Calculations on the reaction Si2H6(g) → Si2H5* + H* (dissociative adsorption) at two bonded surface atoms (bare Si and bare Si) on otherwise hydrogen-covered silicon (110) surface (in-plane supercell area 1.25 nm²) with rev-vdW-DF2//r2SCAN+rVV10 (remark: r2SCAN+rVV10 missed its lab check on barriers) yield an activation barrier (from the adsorbed state) of 0.35 eV, a transition-state energy (relative to the separated reactants) of -0.13 eV, a reverse barrier of 2.08 eV and an overall barrier (largest rise from any state to a later one) of 0.35 eV.
Calculations on the gas-phase dissociative electron attachment e⁻ + Sc(NCO)3 → Sc(NCO)2⁻ + NCO with B2GP-PLYP-D3(BJ)//ωB97X-D3(BJ) (remark: not checked against measurements) yield a thermochemical threshold energy at 0 K of 3.82 eV.
Calculations on the reaction tBuCOOH → O2CtBu* + H* (by O-H scission, with the H going to the surface's N; tBuCOOH = pivalic acid) on clean TiN(100) surface (1.16 nm² supercell, gas pressure 10 Pa) with transition-state theory on optB88-vdW//r2SCAN+rVV10 (remark: r2SCAN+rVV10 missed its lab check on sticking probabilities; no saddle was found) yield a log10 of the forward rate per site in s⁻¹, ignoring the reverse reaction (250 °C) of 4.4.
With optB88-vdW//rev-vdW-DF2, we obtain for *CHCHCCHCHO → *CHCHCCHCO + *H over Cu(111) (remark: not checked against measurements) a reaction energy (each species adsorbed separately) of 0.55 eV.
With r2SCAN+rVV10, we obtain for rearranged OH-terminated amorphous Al2O3 after adsorption of 1.8 HCl/nm² (1.11 nm² slab cell) (remark: a rebuilt layer, which a real surface needn't reach; one patch of a glass that a learned potential made) a shift of the vacuum level from the unmodified surface (against the potential deep in the slab) of 0.73 eV.
Calculations on interstitial copper in α-quartz SiO2 (space group P3221, no. 154) (charge +2, spin 1/2, about C1 symmetry, nucleus: O with 2 Si at 1.63 to 1.66 Å, 2.44 Å from the atom with the most spin) with DD-PBE0 on HSE06 geometries yield an isotropic ¹⁷O hyperfine coupling a of -7.75 MHz, an axial ¹⁷O hyperfine coupling b (A∥ = a + 2b) of -1.99 MHz, a quadrupole coupling eQVzz/h of ¹⁷O of -4.89 MHz and a net spin on the atom (in its Voronoi cell) of 0.007 electrons.
With harmonic transition-state theory on optB88-vdW//rev-vdW-DF2, we obtain for the reaction Ni(acac)2* + H* → Ni(acac)* + Hacac* on Si-terminated NiSi2(111) (Hacac: acetylacetone (enol), acac: acetylacetonate) (remark: the same calculation in rev-vdW-DF2 missed its lab check on barriers; the path may rise further; only an estimate, as no saddle converged) a log10 of the forward rate constant in s⁻¹ (200 °C, per site at unit coverages) of 0.9, a log10 of the forward rate constant in s⁻¹ (300 °C, per site at unit coverages) of 2.5, a log10 of the forward rate constant in s⁻¹ (400 °C, per site at unit coverages) of 3.7 and a log10 of the backward rate constant in s⁻¹ (300 °C, per site at unit coverages) of -6.8.
Calculations on an O atom (in CHO2; bonded to H and C) of reacted HCOOH (split into CHO2 (on Al and Ru) and H (on Ru)) on clean RuAl(110) surface (surface concentration Γ = 1.00 nm⁻²) with r2SCAN+rVV10 (remark: other products may be lower) yield a bond length O-H of 0.97 Å, a bond length O-C of 1.34 Å and a height above the adsorbate-free surface's top heavy atom of 2.8 Å.
Calculations on an excess Ti atom in non-crystalline W2N (relaxation started from the biggest holes in the network, averaged over sites) with PBEsol on r2SCAN geometries (remark: not checked against measurements; a learned potential made the glass; the glass settled further at some sites) yield a solution energy (against bulk Ti) of -1.95 eV.
Calculations on an N atom (bonded to 2 C and Ti, and to Al of the surface; one of 2 alike) of intact adsorbed Ti(NMe2)4 on clean NiAl(110) surface (surface concentration Γ = 1.08 nm⁻²) with r2SCAN ΔSCF on r2SCAN+rVV10 geometries (remark: its lab check passed, but had no case like this) yield a core-level N 1s binding energy (from the Fermi level, calibrated to one measured line) of 398.24 eV.
With r2SCAN+rVV10, we obtain for a 6-atom Ru cluster on bare monoclinic HfO2(-111) (unreacted with the surface) (remark: this method missed its lab check; the program warned about an electronic state) an energy of the heaped or upright form less the flat-lying form of -1.67 eV.
With RPBE ΔSCF on r2SCAN+rVV10 geometries, we obtain for an N atom (in C8H24N4Ta; bonded to 2 C and Ta; N-C 1.44 Å, N-Ta 2.06 Å) of reacted Ta(NMe2)5 (split into C8H24N4Ta (on Rh) and C2H6N (on Rh)) on Rh(111) (clean surface) (surface concentration Γ = 1.01 nm⁻²) (remark: not checked against measurements; other products may be lower; the hole is probably overscreened in this small cell; a charge-transfer final state, so the main line may lie higher) a core-level N 1s binding-energy shift (relative to N bonded to 2 C and Ta in gaseous Ta(NMe2)5, the mean over its unlike such atoms, after adding the adsorbate-free surface's work function) of 0.10 eV.
Calculations on C on O's site in HfZrO4 (space group Pc) (an ordered alloy, in its lowest form at each charge) with DD-r2SCAN (remark: not checked against measurements) yield a transition level above valence band (+3/+2) of 3.34 eV, a pressure coefficient of the transition level's height above the valence band (+3/+2) of -12 meV/GPa and a pressure coefficient of the transition level's depth below the conduction band (+3/+2) of 26 meV/GPa.
Calculations on PbCa3 (space group Pm-3m, no. 221) (r²SCAN geometry) with r2SCAN meta-GGA (remark: its Fermi surface is small, so slight doping could change this greatly; it has a gap, or nearly one, in some functional, so may be no metal; the lattice has imaginary phonons at 295 K in one or more functionals) yield a product ρλ of resistivity and mean free path (constant mean free path) of 559 ×10⁻¹⁶ Ω m².
With TASK, we obtain for interstitial oxygen near the interface between amorphous Al2O3 and the underlying amorphous InGaZn4O7 (0.3 Å into the amorphous Al2O3 from interface 2, bonded to 1 Al + 1 O at charge 0, bonded to 2 Al + 1 Ga at charge -2) (remark: one site in one model; not converged with the cell's size; the same calculation in HSE06 missed its lab check) an effective correlation energy U (charge -1) of -0.22 eV.
With harmonic transition-state theory on r2SCAN+rVV10//rev-vdW-DF2, we obtain for the reaction Mo((CH3)3CN)2(NH)* → Mo((CH3)3CN)2* + NH* on Mo/N-terminated β-Mo2N(001) (remark: the same calculation in rev-vdW-DF2 missed its lab check on barriers) a log10 of the forward rate constant in s⁻¹ (200 °C) of 0.6, a log10 of the forward rate constant in s⁻¹ (300 °C) of 2.8 and a log10 of the forward rate constant in s⁻¹ (400 °C) of 4.4.
With ωB97M-V//r2SCAN+rVV10, we obtain for the etch step (*Ge)2GeF2 + HF(g) → (*Ge)GeF3 + *GeH (HF breaking the Ge-Ge back bond; once the site has reacted with 1 HF) on Si0.5Ge0.5(100)-(2×1) with its dimer atoms each bearing one H (1.22 nm² slab cell) (remark: r2SCAN+rVV10 missed its lab check on barriers; one random arrangement of the alloy) an activation barrier (from the adsorbed state) of 2.13 eV, a transition-state energy (relative to the separated reactants) of 1.69 eV and a reverse barrier of 1.82 eV.
With optB88-vdW//r2SCAN+rVV10, we obtain for the reaction Mo(MeCp)(CO)2(NO) → O* + C8H7MoNO2* (Mo(MeCp)(CO)2(NO) = dicarbonyl(methylcyclopentadienyl)(nitrosyl)molybdenum) at a full inhibitor layer of bis(dimethylamino)dimethylsilane (bound by SiMe2(NMe2)2 → SiC4H12N* + C2H6N*; 1.3 per nm²) on bare W(110) slab (in-plane cell area 1.48 nm²) (remark: not checked against measurements; an unconfirmed saddle; the inhibitors move aside, over an unknown barrier) a transition-state energy (relative to the separated reactants) of -0.63 eV.
With r2SCAN-D4//ωB97X-D3(BJ), we obtain for gaseous Rh(C5Me5)(CO) (name: carbonyl(pentamethylcyclopentadienyl)rhodium) (remark: not checked against measurements; lacks the spin-orbit correction) an anion vertical detachment energy of 1.50 eV.
Calculations on the gas-phase formation of Al(SiH3)(CH3)2 and SiH4 from AlH(CH3)2 and Si2H6 by silylation with PBE0-D3(BJ)//ωB97X-D3(BJ) (remark: not checked against measurements) yield an activation enthalpy at 298 K (from separated reactants, singlet path) of 43.5 kJ/mol.
With DFT (PBEsol), we obtain for the band of the bend of NH bonded to three Ga (12 modes per cell) on GaN(10-10), with one F on each top Ga and one H on each top N (1.0 nm² cell) a harmonic wavenumber (intensity-weighted mean) of 960 cm-1.
Calculations on hydrogen diffusing interstitially in Al3Ti (space group I4/mmm, no. 139) with PBEsol on rescaled r2SCAN geometries (remark: not checked against measurements) yield a migration barrier for diffusion within the (001) plane (without zero-point energy) of 0.47 eV and a migration barrier for diffusion within the (001) plane (with zero-point energy from r2SCAN) of 0.48 eV.
With optB88-vdW//rev-vdW-DF2, we obtain for SiF4* → SiF3* + F* on Mo(321) already carrying 16.2 × 10¹⁴ Si adatoms/cm² (slab cell with a surface area of 1.11 nm²) (remark: not checked against measurements; the surface itself rearranges) a reaction energy (each species adsorbed separately) of -0.30 eV.
With HSE06 (partly with r2SCAN force constants) + T-matrix and Boltzmann transport, we obtain for antimony-site oxygen in AlSb (space group F-43m, no. 216) (1E20 defects/cm3 of charge -1, O relaxes away from the ideal site, phonon scattering by carriers not included) (remark: the same calculation in r2SCAN missed its lab check on dopants that give free carriers; the defect's scattering is probably a little low) a lattice thermal conductivity at 300 K (with only the defect's force-constant change) of 11.9 W/(m K).
Calculations on In-substituted wurtzite GaN (16.7% cation-site substitution) ((0001) film, equibiaxial strain 0%, one SQS realization, cell contents Ga40In8N48) with DFT (PBEsol) (remark: not checked against measurements) yield a longitudinal sound speed along c at open circuit of 7.45 km/s.
With DD-PBE0 on HSE06 geometries, we obtain for nitrogen-site antimony in β-Si3N4 (space group P63/m, no. 176) (charge -3, spin 1/2, on the N site with 3 Si at a mean 1.74 Å, about C1 symmetry, nucleus: Si with 3 N at 1.78 to 1.84 Å and 1 Sb at 2.49 Å, 2.49 Å from the atom with the most spin) (remark: this charge is never the stable one) a net spin on the atom (in its Voronoi cell) of 0.150 electrons.
Calculations on the formation of CH2* and adsorbed atomic carbon from CH2C* on Al-terminated gamma-TiAl(110) with optB88-vdW//rev-vdW-DF2 (remark: the same calculation in rev-vdW-DF2 missed its lab check) yield an activation barrier from the adsorbed reactant of 1.32 eV.
Calculations on a vacuum-separated ZrO2 (001) slab containing 4 cation layers and constructed from the monoclinic structure (space group P21/c) (2 H2O adsorbed on each surface per 27 Å² cell) with LDA on r2SCAN+rVV10 geometries (remark: the same calculation in r2SCAN+rVV10 missed its lab check) yield a surface energy (mean of both faces, relative to the crystal and free H2O at 0 K) of -0.38 J/m2 and an energy change from the bare film (per H2O taken up, negative if favorable) of -1.838 eV.
Calculations on interstitial carbon in zinc-blende ZnSe (space group F-43m, no. 216) with DD-RSH-CAM yield a distance from the C atom to its nearest neighbour, Se (charge +3) of 1.89 Å, a distance from the C atom to its nearest neighbour, Se (charge +2) of 1.84 Å, a distance from the C atom to its nearest neighbour, Se (charge +1) of 1.73 Å, a distance from the C atom to its nearest neighbour, Se (charge 0) of 1.80 Å, a distance from the C atom to its nearest neighbour, Se (charge -1) of 1.89 Å and a distance from the C atom to its nearest neighbour, Se (charge -2) of 1.93 Å.
Calculations on *CH2CH2OH → *CHCH2OH + *H over Co(0001) with RPBE//rev-vdW-DF2 yield an activation barrier from the adsorbed reactant of 0.54 eV.
Calculations on an O atom (bonded to 1 Ga and 2 Zn; 2.95 Å from the defect) at an O vacancy holding one H (charge -1; as H on metal; the missing O was bonded to 2 Ga and 1 Zn; nearest metals In at 1.8 Å, Zn at 2.1 Å, Ga at 2.7 Å, In at 3.0 Å and Ga at 3.1 Å) in amorphous oxide with a metal composition of In:Ga:Zn = 1:1:2 with r2SCAN meta-GGA (remark: such values missed their lab check; a learned potential made the glass; it may ionize in a larger cell; metals trap two of the electrons, and in HSE06 such forms are almost never as stable as charge +1) yield a quadrupole coupling C_Q of ¹⁷O of 5.89 MHz and a field-gradient asymmetry η of 0.64.
Calculations on the reaction Si-CH3 + H2O → Si-OH + CH4 of one molecule with one Si-CH3 bond in organosilicate glass (SiCOH) with one methyl group to each Si (modelled as Si22C22O33H66) (at one 1.84 Å bond picked for a low transition state, with the attacked Si bonded to 3 O and 1 C, and the leaving C to 3 H and 1 Si at angles of 111°, 111° and 112° to the bond) with PBE0-D3(BJ) on r2SCAN+rVV10 geometries (remark: not checked against measurements; the glass is a bond-switching model) yield an energy of the molecule beside the bond before it reacts (relative to the free gas and the empty glass) of -0.36 eV.